Compound & Functional & Remark & Result \\
\hline
a single Mg adatom on Cu(110) & transition-state theory on RPBE with r²SCAN+rVV10's prefactor & the same calculation in r2SCAN+rVV10 missed its lab check on barriers; only a scale, as the barrier is under 3 kT & surface-diffusion hop rate per path, lowest-barrier direction, 250 °C 1.6e+11 s⁻¹; surface-diffusion hop rate per path, lowest-barrier direction, 400 °C 3e+11 s⁻¹ \\
single In_ad on TiN(111) + 1 ML F (adlayer at the next N lattice positions) & transition-state theory on r²SCAN+rVV10 & this method missed its lab check on barriers; an idealized termination & surface-diffusion hop rate per path, lowest-barrier direction, 25 °C 5.7e+10 s⁻¹ \\
isolated Ni_ad on Al(111) (biaxial tension, ε = 1.5%) & transition-state theory on RPBE with r²SCAN+rVV10's prefactor & not checked against measurements & surface-diffusion hop rate per path, lowest-barrier direction, 25 °C 1.2e+11 s⁻¹ \\
Y adatom on Rh(100) & transition-state theory on PBEsol with r²SCAN+rVV10's prefactor & the same calculation in r2SCAN+rVV10 missed its lab check on barriers & surface-diffusion hop rate per path, lowest-barrier direction, 25 °C 2900 s⁻¹; surface-diffusion hop rate per path, lowest-barrier direction, 100 °C 170000 s⁻¹; surface-diffusion hop rate per path, lowest-barrier direction, 250 °C 1.8e+07 s⁻¹; surface-diffusion hop rate per path, lowest-barrier direction, 400 °C 2.4e+08 s⁻¹ \\